Calculated properties

Formula & Symmetry & Case & Method & Remark & Result \\
\hline
amorphous InGaZnO_x (In/Ga/Zn molar ratio 3/1/2) & - & Zn atom (bonded to 6 O; 3.58 Å from the defect) at an O vacancy (charge 0; the missing O was bonded to 1 In and 2 Zn; nearest metals Zn at 1.7 Å, Zn at 1.8 Å, In at 1.8 Å, In at 3.2 Å and Ga at 3.5 Å) & LAK on r2SCAN geometries & such values missed their lab check; a learned potential made the glass & quadrupole coupling C_Q of ⁶⁷Zn 12.4 MHz \\
silicon vacancy with 2 added hydrogen atoms near the interface of Si$_{2}$N$_{2}$O on silicon(001) & - & d$_{int}$ = 3.5 Å (in Si, from interface #1) & HISS & one site in one model; a broken-symmetry spin state; an unsure charge correction; not checked against measurements & binding energy (positive if bound) relative to 2 free H atoms (charge +1 before and after) 8.21 eV; binding energy (positive if bound) relative to 2 free H atoms (Fermi level at the VBM of Si) 8.21 eV; binding energy (positive if bound) relative to 2 free H atoms (Fermi level at mid-gap of Si) 7.65 eV \\
Ru(0001) surface with a monolayer of hydrogen adsorbed at fcc hollow sites & - & C atom (in C12H31MoN4, which has no bond to the surface; bonded to 3 H and C; one of 6 alike) of reacted Mo(NtBu)2(NMe2)2 (turned into C12H31MoN4 (with H from the slab, with no bond to the surface)), adsorbate coverage of 0.63 per nm² & r2SCAN+rVV10 & other products may be lower & bond length C-H 1.09 Å; bond length C-C 1.53 Å; height above the adsorbate-free surface's top heavy atom 6.2 Å \\
GaAs(110) (clean surface) & - & O atom (bonded to Ru, and to As and Ga of the surface) of intact adsorbed RuO4, adsorbate coverage of 0.74 per nm² & PBEsol ΔSCF on r2SCAN+rVV10 geometries & not checked against measurements; partly dissociated, with a bond stretched by over 18%; a bond of the surface opens; less sure, as electrons probably drifted into a level that the hole pulls down & core-level O 1s binding-energy shift (relative to O bonded to Ru in gaseous RuO4) -3.43 eV \\
clean Rh(111) surface & - & C atom (in C8H24N4Ta; bonded to 3 H and N; one of 8 alike) of reacted Ta(NMe2)5 (split into C8H24N4Ta (on Rh) and C2H6N (on Rh)), adsorbate coverage of 1.01 per nm² & r2SCAN ΔSCF on r2SCAN+rVV10 geometries & not checked against measurements; other products may be lower; the hole is probably overscreened in this small cell; a charge-transfer final state, so the main line may lie higher & core-level C 1s binding-energy shift (relative to C bonded to 3 H and N in gaseous Ta(NMe2)5, after adding the adsorbate-free surface's work function) 0.58 eV \\
the reaction SiCl2N(CH3)2* → N(CH3)2* + SiCl2* on Sc/Si-terminated ScSi(010) (axes c < a < b) & - & - & r2SCAN+rVV10//rev-vdW-DF2 & not checked against measurements & reaction energy (each species adsorbed separately) -0.09 eV \\
gaseous Mo(MeCp)(CO)2 & - & name: dicarbonyl(methylcyclopentadienyl)molybdenum & B2GP-PLYP-D3(BJ)//ωB97X-D3(BJ) & this method's mean absolute error is over its lab check's limit & adiabatic electron affinity 1.85 eV \\
Au on W's site in amorphous Ni55W45 & - & mean over sites & PBEsol on r2SCAN geometries & not checked against measurements; a learned potential made the glass; only 1 site gave a value; sites were chosen for an easy hop of the host's atom & binding energy to a neighbouring W vacancy (positive if they attract) 0.26 eV; barrier to hop into a neighbouring W vacancy 0.37 eV \\
Cl on O's site in amorphous In-Ga oxide (In:Ga = 2:1) & - & at an O site originally bonded to Ga at 1.87 Å, Ga at 1.89 Å, In at 2.41 Å, In at 2.47 Å & r²SCAN & a learned potential made the glass; not checked against measurements; one site in one model; one of its charges may have a lower form; includes a lasting rearrangement of the glass; in a larger cell the conduction band may take its electrons & transition level below conduction band (+1/-1) -0.95 eV \\
a Si dangling bond (backed by three N) with added H near the interface of Si3N4 on GaN(1-100) & - & 5.0 Å into the amorphous Si3N4 from interface 2 & HSE06 & one site in one model & net spin moment (charge state 0) 0.00 μB \\
hexagonal La2O3 & P-3m1 & vanadium (V, which isn't a vacancy) on La's site, charge 0, spin 1, about C3v symmetry, nucleus: La with 7 O at 2.34 to 2.73 Å, 3.39 Å from the atom with the most spin, mean of 3 alike & PBEsol on HSE06 geometries & - & net spin on the atom (in its Voronoi cell) 0.010 electrons \\
wurtzite AlN & - & pair made of C at the N position and C at the N position (C$_\text{N}$–C$_\text{N}$), charge +3, spin 1/2, about Cs symmetry, nucleus: Al with 3 N at 1.85 Å and 1 C at 2.24 Å, 3.15 Å from the atom with the most spin, mean of 2 alike & PBEsol on HSE06 geometries & the isotropic part lacks core polarization & isotropic ²⁷Al hyperfine coupling a 10.2 MHz; axial ²⁷Al hyperfine coupling b (A∥ = a + 2b) 2.81 MHz \\